DFT results

r2SCAN+rVV10 run on Si-H-terminated α-cristobalite SiO2(101) (4.9 groups/nm²), bis(ethylbenzene)molybdenum adsorbed, 1.63 nm² cell finished: change in the cell's dipole moment on adsorption (positive if its positive end points outward) = 0.08 e Å, zero-point correction to the adsorption energy = 0.02 eV, harmonic entropy of adsorption (250 °C, 1 bar) = -193 J/(mol K)
transition-state theory on HSE06-D3(BJ)//r2SCAN+rVV10 run on amorphous HfO2 with 6.7 OH/nm², reaction OH* + BuSH → SBu* + H2O (BuSH = butanethiol), 1.19 nm² cell, gas at 10 Pa (remark: r2SCAN+rVV10 missed its lab check on sticking probabilities; one patch of a glass that a learned potential made) finished: log10 of the net rate per site in s⁻¹, ignoring competing reactions (150 °C) = 4.4, log10 of the net rate per site in s⁻¹, ignoring competing reactions (250 °C) = 4.2, log10 of the net rate per site in s⁻¹, ignoring competing reactions (350 °C) = 3.7, log10 of the net rate per site in s⁻¹, ignoring competing reactions (450 °C) = 3.2
r2SCAN+rVV10 run on clean W(110), reaction [C4H9S]* + W(CO)6 → [C4H9S]W(CO)5* + CO at a full inhibitor layer of butanethiol (bound by BuSH → C4H9S* + ½ H2; 6.1 per nm²), less one molecule per cell,, 1.48 nm² cell (remark: not checked against measurements; the reference layer relaxed to a lower form; the top may be a constrained point on the way into the layer) finished: transition-state energy (relative to the separated reactants) = 1.33 eV
transition-state theory on r2SCAN+rVV10 run on Ru(0001), with a quarter layer of O in hcp hollows (2×2), reaction [C4H9S]* + Ru(EtCp)2 → EtCp* + [C4H9S]Ru(EtCp) (Ru(EtCp)2 = bis(ethylcyclopentadienyl)ruthenium) at a full inhibitor layer of butanethiol (bound by BuSH → C4H9S* + ½ H2; 5.7 per nm²), less one molecule per cell,, 1.76 nm² cell, gas at 10 Pa (remark: not checked against measurements; an inhibitor lifts off the surface, over an unknown barrier; from a constrained structure, not a true saddle; the reference layer relaxed to a lower form; with estimated vibrations) finished: log10 of the prefactor of the reaction from the adsorbed state in s⁻¹ (250 °C) = 14.1, log10 of the rate constant of the reaction from the adsorbed state in s⁻¹ (250 °C) = -33.8